Computed values

compound & system & functional & remark & result \\
\hline
ruthenium (10-15) surface with adsorbed SiH & 1.35 nm² surface supercell & optB88-vdW//rev-vdW-DF2 & at best metastable in rev-vdW-DF2 & average formation energy per adsorbed species at 3.0 per square nanometre, relative to SiH4 and H2 in the gas phase -2.16 eV; average formation energy per adsorbed species at 14.8 per square nanometre, relative to SiH4 and H2 in the gas phase -1.31 eV \\
bare, unpassivated (-111) surface of the monoclinic polymorph of ZrO2 & surface Zr atom (bonded to 5 O, and to Cl of the adsorbate; 0.8 Å below the adsorbate-free surface's top heavy atom) beside reacted AlCl3 (split into AlCl2 (on O and Zr) and Cl (on Zr)), at a coverage of 0.75/nm² & r²SCAN+rVV10 & other products may be lower & minimum bond distance r_min(Zr–O) 1.93 Å; longest Zr–O bond length 2.32 Å; interatomic distance of the Zr-Cl bond (substrate to adsorbate) 2.89 Å \\
monoclinic HfO2(-111) hydroxylated to 2.3 bridged and 2.3 terminal OH groups/nm² & surface Hf atom (bonded to 6 O, and to O of the adsorbate; 1.8 Å below the adsorbate-free surface's top heavy atom) beside intact adsorbed iPrOH, at a coverage of 0.76/nm² & HSE06 ΔSCF on r²SCAN+rVV10 geometries & its lab check passed, but had no case like this; less sure for a transition metal in a compound & hafnium 4f7/2 core-electron binding energy shift (ΔCEBE) from the same level in the substrate 0.18 eV \\
MeSO3H adsorbed on TiN(111), with a full layer of O in the places of the next N, and H on one O in three & intact molecule, surface coverage 1.08 nm^-2 & r²SCAN+rVV10 & an idealized termination; at best metastable, as a reacted form is lower in r2SCAN+rVV10 & Bader charge on the adsorbate (net, positive for electron loss) -0.04 e; ΔΦ_ads 1.17 eV \\
surface reaction cyclo[C(C)CCHCHCHCH](a) → CCHCHCHCHCC(a) on the Mo(110) facet & - & optB88-vdW//rev-vdW-DF2 & not checked against measurements & energy change of the surface reaction, each species adsorbed on its own -0.68 eV \\
gas-phase oxidative addition of HCl to CuCl to form CuHCl2 & - & ωB97X-D3(BJ) & a species has a lower, rearranged form; a species is a high-lying triplet, not what would really form & reaction entropy change ΔS at 298 K and a pressure of 1 bar -98.1 J/(mol K); ΔZPE_rxn -6.8 kJ/mol \\
substitutional Ru on the Al site at the Σ5 (310)[001] symmetric tilt grain boundary in L1₂-ordered Al3Sc & solute coverage of one atom per 1.06 nm² & r²SCAN & not checked against measurements & solute binding energy at the most stable site relative to a substitutional site in bulk Al3Sc, negative if bound -1.64 eV \\
gaseous GeBr3I & name: tribromoiodogermane & PBE0-D3(BJ)//ωB97X-D3(BJ) & not checked against measurements & ionization energy (adiabatic) 9.57 eV; AEA 2.49 eV \\
fluorine interstitial in a-In2O3 & at a site where it rests at charge -1 as a fluoride ion, with F bonded to In at 2.23 Å, In at 2.40 Å, In at 2.41 Å, In at 2.58 Å, Fermi level at the conduction band minimum, against ½F2 & HSE06 (relaxed in HSE06) & a learned potential made the glass; not checked against measurements; one site in one model & formation energy in charge state -1 -3.32 eV \\
the reaction SiH3N(C(CH3)(NCH(CH3)2))(CH(CH3)2)* → iPr-amd* + SiH3* on Si-terminated NiSi2(111) & iPr-amd: N,N'-diisopropylacetamidinate & rev-vdW-DF2 & - & nitrogen-silicon distance in the activated complex (bond being broken) 1.99 Å; absolute value of the transition-state imaginary frequency, frozen slab 155 1/cm; Bader charge on the adsorbate in the transition state (net) -0.40 e; E_ZPE(TS) − E_ZPE(IS) -0.01 eV \\
gas-phase reaction MoF5(NHtBu) → MoF5 + NHtBu & - & ωB97M-V//PBE0-D3(BJ) & not checked against measurements; unsure, as CCSD(T) disagrees & reaction enthalpy for bond cleavage at 298 K 194.0 kJ/mol; ΔG_rxn at 298 K and 1 bar 131 kJ/mol; ΔG_rxn at 500 K and 1 bar 87 kJ/mol; ΔG_rxn at 700 K and 1 bar 44 kJ/mol \\
adsorbate-free rutile-type SnO2(110) & reaction Sn* + NbCl5(g) → [1 Nb in Sn's place, with 1 Cl adsorbed]* + SnCl4(g) at a top Sn atom (originally bonded to 5 O), surface unit cell of 1.29 nm² & HSE06-D3(BJ)//r²SCAN+rVV10 & not checked against measurements; sensitive to the slab's thickness & reaction energy of the conversion -2.28 eV \\